Calculated properties

formula	space group	method	result
B2 Mo2 Ru1	Pnnm	r²SCAN	ruthenium electric field gradient (Vzz) 6.47 ×10²¹ V/m²; ηQ(Ru) 0.42; Ru quadrupolar coupling constant CQ (absolute value) 71.9 MHz; max. NQR freq. (Ru) 20.9 MHz
Zr4Co2In3Ga2	P2/m	r²SCAN	number of electrons in occupied 5p states per In atom 2.2; occupied In 5p band centre relative to EF -2.95 eV; number of electrons in occupied 4s states per Ga atom 1.1; occupied Ga 4s band centre relative to EF -6.61 eV; number of electrons in occupied 4p states per Ga atom 2.2; occupied Ga 4p band centre relative to EF -2.69 eV